DFT results

According to r2SCAN, Hf$_2$GaC (space group P6$_3$/mmc, No. 194) has a lattice constant a of 3.280 Å and a lattice constant c of 13.91 Å.

At the HSE06 level, Se$_\text{C}$ (next to 6 Cr) in TaCrGaC (space group P-3m1, No. 164) (1 in every 8 substituted) shows a density of states within about 0.4 eV of the Fermi level of 0.380 states/eV per atom.

According to r2SCAN, Cu3SbTe4 (space group Pmn21) has a density of states within about 0.4 eV of the Fermi level of 0.384 states/eV per atom.

At the TM level, the (110) surface of Mg2AuAg (space group Fm-3m) (11.5 Å film) (remark: doubtful: it includes the strain energy of another functional's geometry) shows a surface energy of 1.14 J/m2.